- a-InGaZnO (In:Ga:Zn = 5:1:3), Zn atom (bonded to 4 O at 1.90 to 2.01 Å), defect-free, quenched sample 5: r2SCAN (remark: such values missed their lab check; a learned potential made the glass) ⁶⁷Zn quadrupole coupling C_Q (eQV_zz/h) -16.3 MHz, EFG asymmetry parameter η 0.65
- reaction TaCp(CO)2* → TaCp(CO)* + CO* on N-terminated ε-TaN(10-11): r2SCAN+rVV10//rev-vdW-DF2 (remark: this method puts whole depositions too far uphill; a pose with a barely broken bond is lower) ΔE_rxn (species adsorbed separately) -0.52 eV
- α-Al2O3, (Hf_{Al}–O_{i}) defect complex, charge +2, spin 1/2, about C1 symmetry, nucleus: Hf with 7 O at 1.98 to 2.45 Å, part of the defect, 2.45 Å from the atom with the most spin: HSE06 (remark: the isotropic part lacks core polarization) ¹⁷⁷Hf isotropic hyperfine parameter a_iso -3.58 MHz, ¹⁷⁷Hf anisotropic hyperfine parameter b (A∥ = a + 2b) -0.29 MHz
- α-cristobalite SiO2(101) slab with 4.9 single Si–OH groups per square nanometer of surface, reaction O-AlMeCl* + N2O → O-AlCl(OMe)* + N2 (oxidant's insertion; following O-H* + AlMe2Cl → O-AlMeCl* + CH4; the grafted Al is bonded to one O and one OH of the surface), 1.63 nm² cell: r2SCAN+rVV10 calculated band gap of the thin slab after the reaction step (surface states included, any gas-phase product removed) 5.69 eV
- a Ga dangling bond (backed by two As and one O) near the interface of Al2O3 on cation-terminated In0.5Ga0.5As(001), 0.5 Å into the In0.5Ga0.5As from interface 1, the upper cation-terminated (001) face of In0.5Ga0.5As against Al2O3, total charge 0, reaction: among the atoms of Ga-H + HCl, a step that breaks Cl-H and forms In-Cl, Al-O and H-H: r2SCAN (remark: one path at one site in one model; the H2 is bound to the site; the products have a lower arrangement; not checked against measurements) ΔE of the final state (reference: passivated site alone at q = 0 and free HCl) -0.07 eV
- an As vacancy near the interface of HfO2 on GaAs(110), 0.9 Å into the GaAs from interface 1, the upper (110) face of GaAs against HfO2, at a site bonded to 3 Ga + 1 Hf: HSE06 (remark: one site in one model; a metastable level; includes a wider rearrangement of the stack; not converged with the cell's size; this method missed its lab check) (+1/0) charge transition level above the VBM of GaAs 0.83 eV, trap depth below the GaAs conduction band edge, +1/0 transition 0.42 eV, ε(+1/0) − E_VBM, a-HfO2 4.31 eV, depth of the (+1/0) defect level below the conduction band edge of amorphous HfO2 1.25 eV, (0/-1) charge transition level above the VBM of GaAs 0.51 eV, trap depth below the GaAs conduction band edge, 0/-1 transition 0.74 eV
- amorphous gallium zinc oxide with an atomic Ga:Zn ratio of 5:1, Zn atom (neighbours O at 1.89, 1.92, 1.98 and 2.01 Å; nearest metal Ga at 2.86 Å), defect-free, quenched sample 5: r2SCAN (remark: not checked against measurements; a learned potential made the glass) initial-state zinc 1s core-electron binding energy minus its mean value in the film without defects 0.14 eV
- gaseous SiF2(NiPr2), name: (diisopropylamido)difluorosilicon: G0W0@ωB97X-D3(BJ)//ωB97X-D3(BJ) (remark: not checked against measurements) IE of occupied level 13, numbered from the top with degenerate levels merged 15.1 eV, IE of occupied level 14, numbered from the top with degenerate levels merged 15.2 eV, IE of occupied level 15, numbered from the top with degenerate levels merged 15.3 eV, IE of occupied level 16, numbered from the top with degenerate levels merged 15.3 eV, IE of occupied level 17, numbered from the top with degenerate levels merged 15.8 eV, IE of occupied level 18, numbered from the top with degenerate levels merged 16.1 eV
- amorphous indium gallium oxide with an atomic In:Ga ratio of 1:1, O atom (bonded to 4 In; to 3 In without the defect; 3.18 Å from the defect) at an O vacancy (charge 0; the missing O was bonded to 1 In and 2 Ga; nearest metals Ga at 1.5 Å, Ga at 1.7 Å, In at 2.3 Å, In at 3.5 Å and In at 3.6 Å): r2SCAN (remark: not checked against measurements; a learned potential made the glass; with the core hole its sign may differ) initial-state oxygen 1s core-electron binding energy minus its mean value in the film without defects -0.12 eV, initial-state oxygen 1s core-electron binding energy minus that of the same atom without the defect 0.30 eV
- Cl_i point defect near the interface of a-Al2O3 on a-InGa3Zn2O8, 1.3 Å into the amorphous InGa3Zn2O8 from interface 2, bonded to 1 Ga + 1 In + 1 Zn at charge +1, bonded to 1 Ga + 1 Zn at charge -1, Fermi level at the VBM of amorphous InGa3Zn2O8, against Cl2 molecules: HISS (remark: one site in one model; includes a wider rearrangement of the stack; the defect moves or rebonds away from this site; not checked against measurements) E_f (q = -1) 2.96 eV
- SiO2/Si(001) interface (model 3), Si dangling bond (backed by three Si, a centre of the Pb family) with added O near the interface, 0.9 Å into the Si from interface 1: HISS (remark: one site in one model; a lower structure may be missing; the passivant also bonds to other atoms; includes a wider rearrangement of the stack; its rebonding leaves an atom further out short of a bond; the same calculation in HSE06 missed its lab check) trap energy ET − EV for the +1/0 transition, referenced to the Si valence band 0.38 eV
- the aqueous conversion of [La(H2PO4)2(H2O)7]⁺ (tricapped trigonal prismatic, singlet, ligand bound by 2 phosphoryl O, protonated at phosphoryl O ×4) to [La(H2PO4)2(H2O)6]⁺ (square antiprismatic, singlet, ligand bound by 2 phosphoryl O, protonated at phosphoryl O ×4), balanced by liquid water; ligand, in any protonation state: phosphate: LC-ωPBE-D3(BJ)/SMD//B3LYP-D4 with no outer waters (remark: not checked against measurements) standard-state Gibbs free energy change (25 °C) -13.9 kJ mol⁻¹
- α-quartz GeO2 in P3121, Al_{Ge} defect, charge +1, spin 1, about C2 symmetry, nucleus: Ge with 4 O at 1.72 to 1.75 Å, 3.76 Å from the atom with the most spin, mean of 2 alike: HSE06 (remark: the isotropic part lacks core polarization) ⁷³Ge isotropic HF parameter a 1.01 MHz, ⁷³Ge axial hyperfine parameter b (defined by A∥ = a + 2b) -0.07 MHz
- zinc-blende Si0.5Ge0.5, (Ga_{Si}–O_{i}) defect complex, an ordered alloy, charge -1, Cs symmetry, local vibrational mode: the 3rd highest of 3, in a phonon gap: PBEsol at r2SCAN's lattice (remark: its lab check passed, but had no case like this) harmonic frequency calculated in the 64-atom host supercell with one k-point 245 cm^-1
- amorphous In-Zn oxide (In:Zn = 1:1), In atom (bonded to 6 O; 3.61 Å from the defect) at interstitial H (charge -1; as a hydroxyl; nearest metals Zn at 2.5 Å, Zn at 2.7 Å, In at 2.8 Å, In at 2.8 Å and In at 3.0 Å): r2SCAN (remark: such values missed their lab check, which had only other elements; a learned potential made the glass; it may ionize in a larger cell; metals trap two of the electrons, and in HSE06 such forms are almost never as stable as charge +1) ¹¹⁵In nuclear quadrupole coupling constant (C_Q) 211 MHz, EFG asymmetry parameter η 0.59
- gaseous YH(tBu)2, name: bis(tert-butyl)hydridoyttrium: ωB97M-V//ωB97X-D3(BJ) (remark: not checked against measurements) first vertical ionization energy 7.33 eV, adiabatic ionization energy (rearranged cation) 6.51 eV, AEA with rearrangement upon electron attachment 0.50 eV, anion VDE (rearranged anion structure) 0.69 eV
- near-interface oxygen vacancy in a-HfO2/a-Al2O3, 5.5 Å into the amorphous HfO2 from interface 1: r2SCAN (remark: one site in one model; a metastable level in HSE06; the glass itself may hold the carrier; a lower structure may be missing; the same calculation in HSE06 missed its lab check) ε(+2/+1) − E_VBM, a-HfO2 3.79 eV
- INT1 for aqueous HF2⁻/NH4⁺-mediated Ge–Si cleavage in GeH(OH)2–SiH3 (SiGe cluster model), 3 further explicit waters, etchant at 1 mol/L, its parts already together, associative path; at this point: adduct: B3LYP-D4/C-PCM Ge-Si bond distance (bond to the leaving group) 2.395 Å, new-bond length d(Ge–F) 2.005 Å, angle subtended at the central atom by the added group and the leaving group 91 deg
- gas-phase abstraction Rh(EtCp)(cod) + CH3 → Rh(cyclo[C(CH2CH2)CHCHCHCH])(cod) + CH4, cod: 1,5-cyclooctadiene: ωB97X-D3(BJ) reaction entropy change ΔS at 298 K and a pressure of 1 bar 3.1 J/(mol K), reaction zero-point energy change ΔE_ZPE -0.3 kJ mol⁻¹
- AlN, (Zr_{Al}–N_{i}) defect complex, charge 0, Cs symmetry, local vibrational mode: the only one: r2SCAN modal KE fraction (N neighbor, 1.48 Å from defect N) 0.46, fraction of the mode's kinetic energy localized on the defect's N atom 0.45, modal KE fraction (Al neighbour, 1.78 Å from defect N) 0.03, vibration angle of the defect's N atom with respect to the c-axis 77 deg
- reaction H2O2* → 2 OH* on Ir(111) precovered with 1.9 hfac per nm², 1.61 nm² cell, hfac: hexafluoroacetylacetonate: harmonic transition-state theory on optB88-vdW//rev-vdW-DF2 (remark: the same calculation in rev-vdW-DF2 missed its lab check on clean surfaces' barriers; an adsorbed state may be short-lived; the saddle has no imaginary mode on a rigid slab; the saddle is mainly another motion than the bond's breaking) log10(k1/s⁻¹), forward step, T = 200 °C 12.2, log10(k1/s⁻¹), forward step, T = 300 °C 12.2, log10(k1/s⁻¹), forward step, T = 400 °C 12.2
- Au grain-boundary diffusion in fcc Rh along the Σ5 (310)[001] symmetric tilt boundary: r2SCAN (remark: this method missed its lab check) ΔE_seg (reference: most stable solute site in bulk Rh, negative = segregation favored) -0.64 eV
- SiCl2* on Si-precovered Ni-terminated δ-Ni2Si(100) (cell axes ordered b < a < c, 13.4 Si per nm²), 1.05 nm² cell: optB88-vdW//rev-vdW-DF2 (remark: the same calculation in rev-vdW-DF2 missed its lab check on clean surfaces; the surface itself rearranges; the layer rearranges into a higher form than its reference, and a lower one may exist) surface binding energy of the adsorbate, Eb (negative if bound) -2.38 eV, adsorption energy relative to that on the clean surface (positive = destabilized) 0.18 eV
- Zn in P63/mmc, cleavage on the (11-20) plane, cut between atomic planes 1.30 Å apart: RPBE on rescaled r2SCAN geometries (remark: not checked against measurements; may depend on the slab's thickness) relaxed cleavage energy (sum over both faces, 1×1 cell) 1.329 J/m²